Calculated properties

At the DFT-r2SCAN level, CuPd2Sn [Pmmn, orthorhombic] shows a volume per atom of 15.3 Å^3/atom.